DFT results

GeSi$_2$N$_4$ (space group I$\bar{4}$2d) by DFT-PBE => cell volume per atom 10.4 Å³ per atom
TiSe$_2$, vanadium incorporated on the titanium sublattice in a sheet, 1 in 12 by DFT-PBE => lattice parameter along the a axis 3.524 Å, thickness t measured between outermost atomic centres 3.117 Å, average bond length at the dopant site (6 nearest neighbors) 2.536 Å, relative change in area per atom -0.896 %
BaS, slab model of the (110) surface, about 11 Å thick by DFT-PBE => electron affinity (EA) 2.08 eV
Au$_5$Sb (space group R32) by r2SCAN+D4 => N(E) within ~0.4 eV of E$_F$ 0.262 states/eV per atom
PtNi(11$\bar{2}$0) surface (space group P$\bar{6}$m2), 9.5 Å film by DFT-PBE => surface energy per unit area 1.83 J/m^2
Ta$_4$ZrC$_5$ (space group C2/m) by DFT-r2SCAN => N(E) within ~0.2 eV of E$_F$ 0.265 states/eV per atom
Cd2HgSTe2 (space group Imm2) by Stillinger-Weber (force field) => Hill shear modulus 21.04 GPa, E$_{VRH}$ 55.09 GPa, Poisson's ratio from the Hill-averaged bulk and shear moduli 0.309, longitudinal sound velocity v$_l$ (polycrystalline) 3.442 km/s, polycrystalline shear wave velocity 1.810 km/s, Θ$_D$ (elastic) 192.4 K
Heusler SnFeRu$_2$ by DFT-PBEsol => net spin moment 1.02 μB/atom; vs experimental value: saturation moment per atom 0.825 μB (Heusler, 77 K, in a field of 7 kOe)
BiSb3Te6 (space group Cm), sheet, 1 layer by DFT (LDA) (remark: doubtful) => ionization potential 4.39 eV
AlBAsSb (space group R3m), neutral H interstitial, 28-atom cell, from the pure elements by PET-OMat-S (machine-learned potential) => defect formation enthalpy ΔH$_f$ 0.72 eV
ZrTiNO (space group R3m) by DFT-PBEsol => N(E) within ~0.4 eV of E$_F$ 0.406 states/eV per atom
Al$_3$GaO$_6$ (space group R3), neutral vacancy on the gallium sublattice ($\mathrm{V_{Ga}}$), 40-atom cell by DFT-PBEsol => avg. 1NN radial relaxation around the defect (+ outward, − inward) 0.128 Å, maximum host-atom displacement 0.219 Å